Relaxed structures from a DFT study of C on O's site in a stack of amorphous HfO2 and amorphous SiO2 between TiN(001) electrodes with 1.7 more O per nm²

They can include metastable forms and reference structures, such as a clean host or a free molecule. Learned potentials proposed many of the starting structures, and made any amorphous part.

A periodic cell (CHf35N65O121Si24Ti65), relaxed in r2SCAN:
311
Lattice="10.79 0 0 0 10.79 0 -0.2897 2.055 31.5144" pbc="T T T"
N 6.315 0.266 0.03
Ti 8.306 0.637 0.023
N 3.873 1.922 0.022
N 5.475 4.396 0.009
N 4.629 8.512 0.049
N 8.79 9.372 0.036
N 2.181 10.18 0.012
Ti 3.425 4.006 0.134
N 9.612 5.254 0.106
Ti 0.927 5.667 0.108
Ti 5.052 6.46 0.144
N 7.119 6.855 0.075
Ti 2.594 8.099 0.133
Ti 4.273 10.586 0.069
Ti 5.869 2.324 0.175
N 7.904 2.775 0.159
N 1.731 1.48 2.041
N 0.083 9.796 2.045
N 8.402 0.659 2.104
Ti 10.482 1.074 2.086
Ti 3.768 1.877 2.125
N 5.897 2.315 2.138
Ti 8.052 2.739 2.114
N 10.055 3.142 2.082
Ti 1.287 3.499 2.099
N 3.403 3.974 2.112
N 7.558 4.806 2.127
Ti 9.597 5.211 2.114
N 0.91 5.634 2.089
Ti 2.985 6.044 2.119
N 5.072 6.468 2.123
Ti 7.176 6.891 2.134
N 9.222 7.297 2.097
Ti 0.46 7.743 2.129
N 2.569 8.132 2.107
N 6.741 8.955 2.107
Ti 8.815 9.357 2.122
Ti 2.137 10.242 2.087
N 4.235 10.615 2.117
Ti 6.31 0.229 2.164
Ti 5.527 4.406 2.174
Ti 4.678 8.553 2.157
N 10.471 1.075 4.196
Ti 5.899 2.307 4.236
N 7.983 2.734 4.246
N 1.329 3.558 4.213
Ti 3.4 3.977 4.218
N 5.491 4.392 4.243
N 9.636 5.223 4.231
Ti 0.931 5.645 4.201
N 2.997 6.056 4.243
Ti 5.064 6.466 4.214
N 7.157 6.88 4.249
N 0.509 7.72 4.22
Ti 2.574 8.13 4.224
N 4.671 8.545 4.244
Ti 6.757 8.968 4.234
N 8.818 9.373 4.22
Ti 0.096 9.793 4.24
N 2.165 10.213 4.243
Ti 4.245 10.628 4.236
N 6.326 11.027 4.247
Ti 8.393 0.662 4.275
Ti 1.757 1.486 4.266
N 3.821 1.902 4.252
Ti 10.056 3.148 4.291
Ti 7.574 4.797 4.282
Ti 9.234 7.298 4.266
N 5.905 2.312 6.347
Ti 1.31 3.57 6.332
N 3.405 3.986 6.321
Ti 5.496 4.4 6.315
Ti 9.636 5.23 6.322
N 0.926 5.65 6.344
N 5.087 6.472 6.326
Ti 0.521 7.729 6.318
N 2.6 8.138 6.336
Ti 4.689 8.543 6.327
Ti 8.836 9.37 6.325
Ti 6.334 11.012 6.342
N 8.403 0.659 6.367
Ti 10.482 1.067 6.36
N 1.75 1.494 6.368
Ti 3.82 1.913 6.412
Ti 7.974 2.744 6.387
N 10.045 3.148 6.387
N 7.568 4.805 6.373
Ti 3.025 6.065 6.39
Ti 7.144 6.876 6.39
N 9.238 7.298 6.379
N 6.76 8.96 6.393
N 0.105 9.794 6.365
Ti 2.17 10.206 6.401
N 4.254 10.618 6.368
Ti 8.38 0.627 8.438
Ti 1.708 1.551 8.431
Ti 5.888 2.321 8.425
Ti 10.062 3.203 8.43
N 1.305 3.603 8.441
Ti 3.394 4.008 8.369
N 5.476 4.4 8.369
N 9.652 5.219 8.412
Ti 0.879 5.676 8.431
Ti 5.118 6.485 8.399
N 0.53 7.727 8.431
Ti 2.612 8.134 8.411
N 4.722 8.559 8.399
N 8.846 9.368 8.408
Ti 4.324 10.556 8.384
N 10.486 1.079 8.54
N 3.809 1.902 8.537
Ti 7.559 4.76 8.452
N 3.021 6.065 8.517
N 7.183 6.877 8.548
Ti 9.298 7.286 8.466
Ti 6.798 9.018 8.543
Ti 0.075 9.741 8.453
N 6.326 11.023 8.47
N 7.973 2.722 8.609
N 2.223 10.211 8.698
O 2.865 8.059 10.433
O 5.795 2.459 10.478
O 7.538 4.741 10.503
O 5.155 6.437 10.535
O 9.2 7.087 10.543
O 0.158 9.878 10.475
O 8.482 11.458 10.485
O 1.629 1.899 10.584
O 3.085 4.008 10.561
O 0.977 5.787 10.573
O 7.12 8.883 10.613
Hf 3.815 2.084 10.688
O 10.052 3.034 10.684
Hf 3.224 6.096 10.672
Hf 7.147 6.767 10.736
Hf 7.736 2.744 10.94
Hf 2.13 9.788 11.02
Hf 10.562 0.985 11.076
O 3.942 10.829 11.21
Hf 0.988 3.925 11.394
Hf 10.454 7.052 12.038
Hf 7.898 10.125 12.037
O 1.354 8.178 12.378
O 6.816 1.144 12.476
O 1.302 11.091 12.483
O 10.478 5.029 12.649
O 2.663 5.519 12.624
O 9.421 1.086 12.714
O 3.807 2.136 12.746
O 9.356 8.792 12.754
O 7.964 3.464 12.867
O 7.136 6.641 12.853
O 6.099 9.513 12.947
O 5.116 4.437 13.224
Hf 4.934 11.213 13.191
O 1.389 3.161 13.465
Hf 2.291 7.174 13.828
Hf 6.873 4.83 13.87
O 4.148 7.739 13.9
Hf 3.384 3.948 14.015
Hf 8.067 1.749 14.117
O 10.518 6.975 14.192
Hf 6.125 7.912 14.185
Hf 1.846 1.089 14.262
O 3.354 10.401 14.272
O 8.23 10.404 14.398
Hf -0.13 4.697 14.643
Hf 9.846 8.982 14.767
O 5.97 11.648 14.934
O 1.835 5.485 15.024
O 0.238 10.744 14.975
O 3.543 2.113 15.101
O 9.708 2.899 15.057
O 6.803 3.231 15.244
O 6.088 6.18 15.257
O 1.728 8.385 15.381
O 8.58 5.163 15.525
O 8.024 8.119 15.47
O 5.546 9.091 15.795
O 4.208 4.295 15.87
Hf 3.542 9.226 16.044
O 1.322 2.018 16.225
O 8.228 1.431 16.264
Hf 5.125 2.311 16.278
Hf 7.159 10.314 16.253
Hf 10.3 1.123 16.544
O 3.497 7.092 16.552
O 0.027 5.282 16.745
O 10.344 7.864 16.71
Hf 1.438 6.812 16.819
Hf 8.198 3.453 16.886
Hf 5.025 5.786 16.905
Hf 8.638 6.709 16.899
O 9.257 10.084 16.885
O 3.174 10.851 17.003
O 6.214 4.002 17.547
O 6.095 11.594 17.507
O 9.929 2.776 17.743
O 6.763 6.828 17.722
Hf 2.275 1.577 17.997
O 4.135 2.567 18.142
O 0.559 11.074 18.118
O 1.522 8.48 18.169
O 7.077 9.407 18.177
O 8.725 4.988 18.29
Hf 10.349 9.216 18.387
Hf 0.118 4.302 18.602
O 1.651 5.804 18.642
O 4.237 9.04 18.625
O 4.523 6.307 18.807
O 7.552 2.263 19.011
O 9.167 7.498 19.009
O 1.532 3.103 19.084
Hf 5.844 8.017 19.113
Hf 5.803 3.175 19.334
Hf 7.105 11.091 19.297
Hf 2.565 9.231 19.694
O 9.073 10.449 19.891
O 2.842 11.351 19.931
Hf 2.981 5.82 20.137
Hf 8.478 5.955 20.143
O 5.453 12.092 20.189
O 0.483 9.33 20.351
O 7.066 4.375 20.578
O 10.216 4.798 20.56
O 4.615 4.572 20.662
O 6.377 6.747 20.665
O 3.046 7.664 20.738
O 6.457 9.518 20.662
Si 4.043 11.747 20.948
Si 10.069 10.09 21.152
Si 5.931 5.309 21.315
O 1.775 5.179 21.592
O 4.318 10.356 21.739
O -0.103 11.339 21.934
O 3.868 2.197 21.972
Si 0.359 4.554 21.966
O 8.475 6.238 22.062
Si 5.86 9.899 22.122
O 9.324 9.109 22.214
O 0.491 2.983 22.278
O 6.716 11.138 22.751
O 5.802 5.284 22.906
Si 0.567 1.56 22.997
O 5.749 8.729 23.221
O 10.417 5.167 23.275
O 2.1 11.917 23.341
O 6.612 2.884 23.462
Si 8.993 5.903 23.54
O 0.697 8.499 23.515
Si 3.487 1.928 23.555
Si 9.87 8.679 23.695
O 3.262 9.184 23.965
Si 6.369 12.159 23.995
Si 6.46 4.377 24.096
O 4.754 11.939 24.229
O 9.209 7.329 24.263
O 7.926 5.007 24.382
Si 4.693 8.577 24.438
O -0.193 12.233 24.416
O 3.252 3.237 24.468
Si 1.819 8.879 24.627
O 4.418 7.024 24.798
O 9.581 9.85 24.762
O 7.301 11.947 25.277
O 5.474 4.284 25.385
O 1.304 10.199 25.383
Si -0.153 10.915 25.382
O 1.992 7.64 25.659
Si 3.917 3.945 25.786
O 5.191 9.26 25.823
Si 3.342 6.824 26.021
O 3.051 5.268 26.098
O 10.332 11.302 26.884
Si 7.308 11.771 26.914
O 3.789 3.129 27.159
O 7.899 10.284 27.173
O 5.721 11.874 27.258
O 4.002 7.47 27.36
Si 4.946 8.801 27.388
O 8.671 7.577 27.519
O 8.038 2.2 27.695
O 10.502 2.977 27.657
O 1.866 12.26 27.674
O 8.502 4.813 27.757
Si 0.268 12.267 27.968
O 6.329 8.505 28.126
Si 7.914 8.933 28.088
O 4.198 9.985 28.221
Si 9.054 3.366 28.29
Si 2.881 2.525 28.372
Si 8.707 6.262 28.52
Si 5.049 11.329 28.625
O 4 12.443 29.26
O 2.075 3.481 29.362
O 10.066 6.085 29.386
O -0.092 11.748 29.431
O 8.652 9.269 29.478
O 7.467 6.519 29.551
O 6.265 11.031 29.597
C 9.258 3.465 30.135
Ti 9.802 5.266 31.098
N 10.177 3.141 31.186
Ti 1.635 3.566 31.247
Ti 8.881 9.328 31.292
Ti -0.159 11.728 31.29
Ti 7.234 6.821 31.355
N 1.073 5.595 31.505
N 2.706 8.096 31.477
N 0.211 9.736 31.493
Ti 6.437 11.003 31.462

A periodic cell (CHf35N65O121Si24Ti65), relaxed in r2SCAN:
311
Lattice="10.79 0 0 0 10.79 0 -0.2897 2.055 31.5144" pbc="T T T"
Ti 8.521 0.483 0.049
N 3.987 1.856 0.029
N 7.187 6.825 0.044
N 0.596 7.65 0.001
N 8.888 9.308 0.019
N 2.251 10.144 0.032
N 6.356 0.116 0.1
Ti 3.528 3.925 0.113
N 9.749 5.205 0.059
Ti 1.037 5.632 0.127
Ti 5.106 6.413 0.132
Ti 2.66 8.063 0.14
N 4.686 8.465 0.056
Ti 4.307 10.544 0.082
N 6.023 2.25 2.04
Ti 8.125 2.67 1.97
N 7.656 4.738 2.04
Ti 6.408 0.19 2.127
N 8.496 0.604 2.09
Ti 10.594 1.029 2.072
N 1.848 1.44 2.062
Ti 3.903 1.826 2.105
N 10.148 3.096 2.05
Ti 1.396 3.472 2.112
N 3.505 3.919 2.091
Ti 5.625 4.311 2.114
Ti 9.69 5.166 2.095
N 1.003 5.59 2.097
Ti 3.082 5.997 2.118
N 5.158 6.407 2.107
Ti 7.253 6.835 2.127
N 9.305 7.245 2.075
Ti 0.551 7.695 2.141
N 2.654 8.08 2.115
N 6.821 8.895 2.094
Ti 8.897 9.286 2.139
N 0.174 9.745 2.081
Ti 2.218 10.182 2.124
N 4.324 10.561 2.118
Ti 4.755 8.503 2.158
Ti 8.486 0.627 4.242
N 10.562 1.033 4.217
N 3.918 1.856 4.228
Ti 6.011 2.262 4.232
N 8.072 2.681 4.159
N 1.415 3.513 4.21
Ti 3.497 3.925 4.195
N 5.583 4.336 4.204
Ti 7.658 4.739 4.224
N 9.72 5.171 4.208
Ti 1.018 5.591 4.195
N 3.082 6.003 4.238
Ti 5.151 6.412 4.2
N 7.239 6.828 4.23
Ti 9.308 7.246 4.242
N 0.59 7.673 4.222
Ti 2.664 8.078 4.222
N 4.751 8.493 4.238
Ti 6.832 8.912 4.238
N 8.897 9.326 4.215
Ti 4.327 10.58 4.238
N 6.413 10.979 4.224
Ti 1.836 1.448 4.261
Ti 10.131 3.096 4.268
Ti 0.178 9.755 4.252
N 2.25 10.165 4.252
N 8.483 0.613 6.347
N 5.988 2.269 6.322
Ti 1.393 3.528 6.322
N 3.488 3.939 6.308
Ti 5.58 4.351 6.289
N 7.648 4.757 6.338
Ti 9.715 5.184 6.303
N 1.003 5.604 6.337
N 5.166 6.423 6.314
Ti 0.593 7.68 6.31
N 2.677 8.091 6.337
Ti 4.769 8.494 6.316
Ti 8.91 9.324 6.314
Ti 6.417 10.973 6.321
Ti 10.56 1.024 6.353
N 1.83 1.45 6.365
Ti 3.902 1.873 6.39
Ti 8.055 2.697 6.368
N 10.124 3.104 6.364
Ti 3.1 6.014 6.386
Ti 7.229 6.825 6.366
N 9.315 7.251 6.367
N 6.838 8.912 6.378
N 0.182 9.75 6.365
Ti 2.251 10.159 6.389
N 4.335 10.573 6.357
N 5.552 4.357 8.344
Ti 8.457 0.587 8.423
Ti 1.775 1.502 8.426
Ti 5.974 2.278 8.392
Ti 10.133 3.153 8.412
N 1.381 3.557 8.433
Ti 3.465 3.969 8.361
Ti 7.637 4.723 8.437
N 9.722 5.178 8.394
Ti 0.954 5.631 8.429
Ti 5.183 6.433 8.387
N 0.601 7.683 8.422
Ti 2.69 8.093 8.415
N 4.789 8.516 8.392
N 8.919 9.326 8.399
Ti 0.148 9.701 8.446
Ti 4.393 10.509 8.364
N 10.555 1.039 8.536
N 3.884 1.86 8.518
N 3.094 6.022 8.525
N 7.253 6.835 8.53
Ti 9.37 7.243 8.457
Ti 6.869 8.982 8.506
N 6.399 10.982 8.454
N 8.047 2.684 8.585
N 2.297 10.168 8.692
O 5.87 2.418 10.436
O 2.91 8.019 10.449
O 7.603 4.717 10.479
O 5.212 6.397 10.516
O 9.259 7.061 10.536
O 0.224 9.845 10.473
O 8.542 11.43 10.477
O 1.7 1.826 10.576
O 3.144 3.963 10.576
O 1.042 5.749 10.567
O 7.167 8.855 10.596
Hf 3.888 2.039 10.665
O 10.114 2.995 10.673
Hf 3.278 6.056 10.686
Hf 7.197 6.749 10.717
Hf 7.798 2.722 10.928
Hf 2.177 9.748 11.043
Hf 10.615 0.949 11.092
O 3.977 10.797 11.234
Hf 1.042 3.882 11.39
Hf 10.483 7.037 12.049
Hf 7.913 10.116 12.008
O 1.389 8.125 12.417
O 6.847 1.126 12.47
O 1.322 11.035 12.511
O 9.453 1.114 12.718
O 4.001 2.148 12.713
O 10.546 5.016 12.653
O 2.674 5.488 12.654
O 9.391 8.83 12.729
O 7.977 3.478 12.844
O 7.175 6.663 12.842
O 6.132 9.502 12.931
O 5.132 4.487 13.106
Hf 4.947 11.174 13.206
O 1.504 3.043 13.349
Hf 6.856 4.846 13.819
O 4.192 7.723 13.825
Hf 3.438 3.866 13.896
Hf 2.359 7.149 13.868
Hf 8.067 1.766 14.095
O 10.339 6.971 14.195
Hf 6.148 7.923 14.19
Hf 1.816 1.059 14.299
O 3.351 10.386 14.278
O 8.227 10.42 14.416
Hf 10.54 4.84 14.668
Hf 9.798 9.013 14.751
O 5.961 11.652 14.943
O 0.18 10.762 15.021
O 3.521 2.083 15.069
O 9.663 2.984 15.06
O 1.691 5.538 15.064
O 6.76 3.252 15.188
O 6.055 6.178 15.225
O 1.697 8.408 15.358
O 8.512 5.221 15.523
O 7.979 8.163 15.5
O 4.188 4.29 15.773
O 5.505 9.115 15.782
Hf 3.51 9.254 16.091
O 8.185 1.487 16.242
O 1.265 2.06 16.224
Hf 5.096 2.32 16.26
Hf 7.119 10.347 16.273
O 3.445 7.077 16.474
Hf 10.244 1.169 16.572
O 10.293 7.967 16.702
Hf 8.17 3.522 16.812
O -0.126 5.415 16.803
Hf 1.363 6.87 16.817
Hf 4.975 5.77 16.853
Hf 8.609 6.761 16.936
O 9.155 10.169 16.986
O 3.089 10.909 16.97
O 6.179 3.978 17.513
O 6.058 11.631 17.529
O 9.866 2.838 17.741
O 6.69 6.841 17.71
Hf 2.223 1.643 17.989
O 4.083 2.604 18.111
O 0.499 11.124 18.142
O 1.458 8.525 18.179
O 6.967 9.41 18.196
O 8.62 5.012 18.301
Hf 10.286 9.276 18.417
O 4.124 9.054 18.512
Hf 0.032 4.363 18.628
O 1.58 5.845 18.633
O 4.435 6.298 18.748
O 9.115 7.516 18.994
O 7.499 2.229 19.126
O 1.467 3.17 19.077
Hf 5.716 8.014 19.078
Hf 5.777 3.173 19.324
Hf 7.018 11.077 19.343
Hf 2.506 9.274 19.69
O 8.99 10.42 19.935
O 2.752 11.398 19.896
Hf 2.914 5.84 20.118
Hf 8.376 5.997 20.145
O 5.34 1.331 20.204
O 0.435 9.364 20.391
O 6.988 4.4 20.597
O 4.53 4.58 20.636
O 10.116 4.852 20.574
O 6.273 6.761 20.636
O 3.067 7.699 20.69
O 6.293 9.524 20.679
Si 3.92 11.802 20.945
Si 10.015 10.131 21.192
Si 5.83 5.328 21.302
O 1.671 5.278 21.58
O 4.149 10.395 21.732
O -0.18 11.442 21.886
O 3.708 2.239 21.974
Si 0.265 4.641 21.983
O 8.382 6.35 22.055
Si 5.688 9.935 22.129
O 0.423 3.076 22.308
O 9.297 9.207 22.315
O 6.556 11.182 22.734
O 5.678 5.333 22.89
Si 0.447 1.635 22.998
O 10.309 5.265 23.279
O 5.544 8.796 23.251
O 1.958 11.962 23.396
O 6.489 2.94 23.484
Si 8.88 6.006 23.541
Si 3.344 1.98 23.565
O 0.605 8.652 23.739
Si 9.771 8.796 23.826
Si 6.223 12.207 23.982
Si 6.335 4.445 24.097
O 3.116 9.407 24.2
O 4.614 11.99 24.221
O 9.096 7.414 24.301
O 7.802 5.091 24.355
O 10.422 12.314 24.38
O 3.125 3.295 24.469
Si 4.529 8.66 24.504
O 4.169 7.105 24.761
Si 1.682 9.074 24.88
O 9.424 9.96 24.893
O 7.123 11.955 25.276
O 5.33 4.378 25.376
Si 10.425 11.108 25.483
O 1.086 10.372 25.636
Si 3.777 4.017 25.786
O 1.902 7.824 25.9
O 5.155 9.208 25.891
O 2.866 5.323 26.074
Si 3.208 6.875 26.07
O 9.994 11.74 26.877
Si 7.033 11.801 26.909
O 3.676 3.202 27.167
O 7.781 10.4 27.247
O 5.432 11.727 27.176
O 4.029 7.362 27.389
Si 4.904 8.737 27.448
O 8.672 7.693 27.539
O 1.438 1.961 27.588
O 8.155 5.004 27.61
O 7.498 2.371 27.664
Si 7.875 9.027 28.131
Si -0.099 12.542 28.118
O 6.303 8.553 28.184
O 4.063 9.851 28.299
Si 2.699 2.635 28.356
O 9.829 3.101 28.377
Si 8.261 3.591 28.447
Si 8.579 6.336 28.475
Si 4.835 11.27 28.608
O 3.725 12.359 29.16
O 9.882 5.823 29.334
O 2.057 3.591 29.456
O 8.674 9.355 29.487
O -0.067 11.687 29.465
O 7.434 6.698 29.558
O 6.106 11.096 29.558
C 7.52 3.91 30.177
Ti 10 5.299 31.126
Ti 1.598 3.494 31.323
N 7.864 4.674 31.336
Ti 9.001 9.337 31.297
Ti -0.066 11.763 31.313
Ti 7.289 6.922 31.363
Ti 6.464 10.954 31.415
N 10.307 3.083 31.489
Ti 5.719 4.226 31.461
N 1.155 5.587 31.48
N 5.276 6.393 31.482
N 2.792 8.058 31.479

A periodic cell (CHf35N65O121Si24Ti65), relaxed in r2SCAN:
311
Lattice="10.79 0 0 0 10.79 0 -0.2897 2.055 31.5144" pbc="T T T"
N 6.365 0.201 0.044
Ti 8.431 0.478 0.039
N 10.647 1.005 0.036
N 3.928 1.859 0.049
N 7.165 6.828 0.027
N 4.666 8.47 0.045
N 8.855 9.315 0.029
N 2.233 10.135 0.029
Ti 5.906 2.266 0.129
Ti 3.475 3.945 0.125
N 9.685 5.188 0.067
Ti 0.988 5.593 0.105
Ti 5.085 6.404 0.131
Ti 2.634 8.052 0.134
Ti 4.298 10.552 0.074
Ti 10.553 1.03 2.029
N 7.625 4.738 2.048
Ti 6.372 0.182 2.136
N 8.466 0.605 2.098
N 1.814 1.442 2.087
Ti 3.873 1.836 2.127
N 5.975 2.262 2.099
Ti 8.101 2.676 2.083
N 10.107 3.091 2.084
Ti 1.333 3.466 2.108
N 3.461 3.926 2.102
Ti 5.595 4.339 2.133
Ti 9.655 5.155 2.08
N 0.964 5.583 2.087
Ti 3.038 5.999 2.113
N 5.127 6.416 2.108
Ti 7.232 6.83 2.119
N 9.275 7.243 2.077
Ti 0.52 7.682 2.131
N 2.625 8.081 2.111
N 6.794 8.9 2.091
Ti 8.879 9.299 2.141
N 0.151 9.743 2.085
Ti 2.201 10.183 2.119
N 4.295 10.567 2.119
Ti 4.726 8.513 2.153
N 10.531 1.031 4.226
N 3.874 1.858 4.249
Ti 5.965 2.267 4.197
N 8.042 2.682 4.191
N 1.384 3.514 4.215
Ti 3.459 3.933 4.215
N 5.549 4.346 4.217
Ti 7.629 4.755 4.233
N 9.689 5.171 4.212
Ti 0.98 5.592 4.196
N 3.049 6.009 4.238
Ti 5.121 6.417 4.201
N 7.211 6.834 4.235
Ti 9.282 7.252 4.247
N 0.561 7.675 4.219
Ti 2.631 8.078 4.22
N 4.723 8.497 4.237
Ti 6.806 8.912 4.226
N 8.87 9.324 4.22
Ti 4.303 10.581 4.237
N 6.384 10.982 4.232
Ti 8.457 0.614 4.258
Ti 1.807 1.449 4.283
Ti 10.107 3.088 4.28
Ti 0.151 9.759 4.266
N 2.222 10.166 4.254
N 5.958 2.272 6.327
Ti 1.363 3.532 6.327
N 3.458 3.945 6.316
Ti 5.554 4.354 6.302
N 7.618 4.761 6.345
Ti 9.681 5.183 6.314
N 0.974 5.606 6.34
N 5.137 6.427 6.314
Ti 0.568 7.683 6.313
N 2.649 8.095 6.336
Ti 4.74 8.499 6.319
Ti 8.88 9.327 6.317
Ti 6.388 10.977 6.335
N 8.455 0.616 6.357
Ti 10.53 1.028 6.376
N 1.801 1.454 6.376
Ti 3.874 1.876 6.402
Ti 8.023 2.697 6.369
N 10.095 3.105 6.376
Ti 3.073 6.021 6.387
Ti 7.197 6.833 6.374
N 9.287 7.254 6.369
N 6.809 8.917 6.379
N 0.153 9.753 6.374
Ti 2.224 10.162 6.393
N 4.306 10.578 6.364
Ti 8.424 0.589 8.432
Ti 1.754 1.51 8.433
Ti 5.941 2.284 8.413
Ti 10.106 3.158 8.423
N 1.351 3.564 8.437
Ti 3.442 3.973 8.362
N 5.523 4.361 8.356
Ti 7.608 4.726 8.441
N 9.696 5.182 8.403
Ti 0.922 5.636 8.429
Ti 5.161 6.442 8.389
N 0.574 7.686 8.426
Ti 2.662 8.098 8.413
N 4.765 8.521 8.395
N 8.892 9.329 8.402
Ti 4.372 10.515 8.373
N 3.858 1.864 8.533
N 3.067 6.029 8.521
N 7.227 6.839 8.536
Ti 9.339 7.246 8.462
Ti 6.842 8.979 8.522
Ti 0.118 9.703 8.451
N 6.371 10.986 8.464
N 10.528 1.044 8.554
N 8.018 2.687 8.591
N 2.27 10.171 8.698
O 2.896 8.027 10.441
O 5.839 2.429 10.462
O 7.578 4.715 10.489
O 5.191 6.399 10.523
O 9.235 7.062 10.54
O 0.199 9.847 10.478
O 8.514 11.43 10.482
O 1.67 1.854 10.586
O 3.12 3.975 10.567
O 1.014 5.756 10.566
O 7.148 8.856 10.607
Hf 3.857 2.054 10.683
O 10.088 3.004 10.681
Hf 3.258 6.064 10.678
Hf 7.178 6.745 10.726
Hf 7.775 2.722 10.936
Hf 2.161 9.756 11.034
Hf 10.593 0.955 11.084
O 3.965 10.804 11.23
Hf 1.019 3.896 11.394
Hf 10.476 7.039 12.043
Hf 7.904 10.111 12.025
O 1.379 8.148 12.396
O 6.829 1.126 12.477
O 1.316 11.057 12.502
O 10.506 5.017 12.643
O 2.659 5.496 12.632
O 9.434 1.095 12.715
O 3.886 2.134 12.739
O 9.374 8.8 12.746
O 7.152 6.645 12.846
O 7.965 3.463 12.855
O 6.115 9.502 12.942
O 5.111 4.456 13.175
Hf 4.936 11.187 13.205
O 1.427 3.109 13.425
Hf 6.858 4.831 13.84
Hf 2.329 7.158 13.848
O 4.177 7.709 13.848
Hf 3.394 3.911 13.972
Hf 8.062 1.75 14.106
O 10.454 6.963 14.197
Hf 6.136 7.912 14.188
Hf 1.832 1.065 14.287
O 3.356 10.387 14.289
O 8.229 10.408 14.411
Hf 10.618 4.75 14.646
Hf 9.823 8.993 14.762
O 5.963 11.648 14.944
O 1.783 5.491 15.037
O 0.211 10.747 15.004
O 3.525 2.101 15.097
O 9.68 2.936 15.061
O 6.779 3.239 15.213
O 6.082 6.173 15.248
O 1.722 8.392 15.372
O 8.555 5.188 15.516
O 8.001 8.136 15.481
O 4.201 4.29 15.829
O 5.522 9.098 15.791
Hf 3.525 9.238 16.099
O 1.281 2.047 16.222
O 8.201 1.459 16.258
Hf 5.11 2.317 16.274
Hf 7.135 10.332 16.268
O 3.47 7.073 16.513
Hf 10.266 1.145 16.56
O 10.317 7.909 16.701
Hf 8.191 3.497 16.832
O -0.04 5.336 16.765
Hf 1.4 6.835 16.814
Hf 5.004 5.775 16.881
Hf 8.619 6.734 16.91
O 9.202 10.12 16.93
O 3.118 10.894 16.986
O 6.202 3.986 17.53
O 6.072 11.618 17.526
O 9.89 2.807 17.745
O 6.726 6.838 17.723
Hf 2.241 1.626 17.989
O 4.104 2.594 18.128
O 0.522 11.103 18.131
O 1.485 8.507 18.164
O 7.013 9.413 18.19
O 8.669 5.004 18.288
Hf 10.31 9.244 18.398
O 4.161 9.05 18.526
Hf 0.066 4.338 18.615
O 1.604 5.837 18.641
O 4.474 6.306 18.774
O 9.137 7.512 18.99
O 7.518 2.245 19.103
O 1.493 3.149 19.082
Hf 5.761 8.025 19.087
Hf 5.788 3.182 19.335
Hf 7.047 11.09 19.331
Hf 2.525 9.27 19.677
O 9.021 10.431 19.912
O 2.778 11.389 19.903
Hf 2.94 5.848 20.127
Hf 8.413 5.991 20.136
O 5.373 1.331 20.203
O 0.451 9.34 20.369
O 7.015 4.408 20.591
O 4.559 4.589 20.649
O 10.154 4.848 20.563
O 6.311 6.773 20.643
O 3.07 7.706 20.699
O 6.336 9.534 20.668
Si 3.951 11.799 20.945
Si 10.043 10.127 21.167
Si 5.863 5.341 21.303
O 1.711 5.261 21.586
O 4.194 10.397 21.734
O -0.114 11.423 21.857
O 3.744 2.242 21.969
Si 0.298 4.631 21.971
O 8.426 6.34 22.043
Si 5.736 9.943 22.119
O 0.444 3.063 22.288
O 9.311 9.215 22.293
O 6.602 11.191 22.724
O 5.715 5.352 22.892
Si 0.486 1.624 22.976
O 5.606 8.795 23.234
O 10.348 5.253 23.272
O 1.999 11.975 23.391
O 6.51 2.951 23.452
Si 8.921 5.994 23.53
Si 3.386 1.989 23.562
O 0.633 8.632 23.681
Si 9.8 8.784 23.795
Si 6.263 12.22 23.965
Si 6.373 4.449 24.086
O 3.158 9.373 24.13
O 4.656 11.994 24.214
O 7.845 5.078 24.343
O 9.13 7.406 24.282
O 10.45 12.291 24.349
O 3.171 3.3 24.476
Si 4.58 8.667 24.479
O 4.25 7.112 24.77
Si 1.724 9.048 24.811
O 9.466 9.937 24.874
O 7.176 11.993 25.254
O 5.383 4.374 25.375
Si 10.482 11.079 25.445
O 1.146 10.351 25.565
Si 3.828 4.025 25.79
O 1.937 7.806 25.839
O 5.177 9.267 25.858
O 2.933 5.339 26.079
Si 3.26 6.894 26.058
O 10.098 11.69 26.856
Si 7.124 11.878 26.891
O 3.725 3.228 27.181
O 7.83 10.462 27.237
O 5.531 11.849 27.206
O 4.044 7.433 27.379
Si 4.93 8.803 27.419
O 8.307 5.077 27.541
O 8.694 7.774 27.488
O 1.586 1.833 27.606
O 7.681 2.434 27.607
Si 7.897 9.084 28.107
Si 0.02 12.521 28.064
O 10.073 3.169 28.156
O 6.328 8.604 28.154
Si 8.521 3.653 28.328
O 4.111 9.944 28.251
Si 2.767 2.637 28.372
Si 8.668 6.42 28.43
Si 4.917 11.33 28.61
O 3.828 12.422 29.206
O 10.019 6.043 29.271
O 2.057 3.582 29.439
O 7.482 6.696 29.512
O 8.68 9.375 29.482
O -0.1 11.751 29.457
O 6.167 11.097 29.567
C 8.292 3.973 30.136
Ti 9.849 5.201 30.975
N 7.732 4.672 31.232
Ti 1.596 3.526 31.32
Ti 7.288 6.896 31.327
Ti 8.965 9.345 31.291
Ti -0.079 11.774 31.302
Ti 6.446 10.937 31.431
N 1.115 5.571 31.487
N 5.235 6.4 31.494
N 2.752 8.051 31.474
N 0.271 9.701 31.511
